[DFT (r2SCAN)] SiTi (Cmcm, No. 63): lattice constant a = 3.510 Å, lattice constant b = 9.360 Å, lattice constant c = 3.592 Å, density = 4.275 g/cm³, mean distance to the nearest neighbour = 2.465 Å, shortest distance between two atoms = 2.374 Å; vs experiment: SiTi (Pnma): density 4.32 g/cm³ (X-ray)
[r²SCAN+rVV10] Ga6P5Sb (010) (Cm, No. 8), 11.7 Å slab: electron affinity = 4.30 eV